Calculated properties

According to r2SCAN+rVV10//rev-vdW-DF2, Ru(acac)2(CO)2 adsorbed on Ru(0001) precovered with 1.9 acac per nm² (1.59 nm² cell, acac: acetylacetonate) (remark: the same calculation in rev-vdW-DF2 missed its lab check on clean surfaces) has an adsorption energy (negative if bound) of -3.17 eV and a change in adsorption energy from the clean surface (positive if weaker) of 0.52 eV.